Computed values

formula & symmetry & system & expt. & functional & remark & result \\
\hline
zinc-blende AlAs & F$\bar{4}$3m & -3% uniaxial strain along [111], other dimensions held & unstrained AlAs (F-43m): electronic permittivity = 8.16 (300 K) & DFT-PBE & - & min. optical phonon freq. at Γ (imag. as negative) 355.9 cm^-1; orientationally averaged electronic relative permittivity ε$_r$,∞ 9.380 \\
Pb$_6$S$_5$Se & P2/m & - & - & SevenNet-0 (machine-learned potential) & - & volume 28 Å3/atom \\
GaAlNP & P3m1 & - & - & DFT-PBEsol & - & modulus of rigidity (Hill average) 62.07 GPa; E$_{Hill}$ 158.5 GPa; single-crystal elastic constant C11 203.6 GPa; single-crystal elastic constant C12 82.16 GPa; single-crystal elastic constant C13 60.96 GPa; single-crystal elastic constant C33 253.3 GPa \\
wurtzite GaN & - & -1.2% uniaxial strain along [1-100] & unstrained GaN (P63mc): a = 3.189, c = 5.186 Å (300 K), density = 6.15 g/cm³ (298 K) & DFT-PBEsol & - & unit-cell edge length a 3.156 Å; unit-cell parameter c 5.193 Å; crystallographic density D$_x$ 6.159 g/cm^3; avg. NN distance r$_{NN}$ 1.937 Å; shortest Ga–neighbor distance in the first coordination shell 1.937 Å; first-shell Ga bond distance (max.) 1.951 Å \\
Nb$_2$S$_5$ & I4/mmm & - & - & DFT (LDA) & - & volume 33 Å3/atom \\
Ga$_2$AlP$_3$ & P3m1 & -2% uniaxial strain along [0001] & - & DFT-PBEsol & - & mean lateral strain ε$_{lat}$ 0.416 % \\
MgLaLuO$_4$ & I4mm & at 12 GPa & - & DFT-r2SCAN & doubtful & directionally averaged hole effective mass (harmonic mean) 2.422 m₀ \\
Ga2AlN2Sb & P3m1 & - & - & MACE-MPA-0 (machine-learned potential) & - & min. optical phonon freq. at Γ (imag. as negative) 43.85 cm^-1 \\
InAl$_2$N$_3$ & Cc & -2.25% biaxial strain in the (001) plane, other dimensions held & - & TASK & - & calculated E$_g$^dir 3.443 eV \\
MgGeO$_2$ & P4mm & - & - & PBE+D3(BJ) & - & formation energy -1.7 eV/atom \\
LiAgCl$_2$ & R$\bar{3}$m & +0.8% uniaxial strain along [1-100] & - & optB88-vdW & without LO-TO splitting & ω$_{max}$(Γ) 282 cm^-1 \\
WO3 & P21/c & - & - & DFT-PBEsol & - & CBM effective mass 0.46 m₀ \\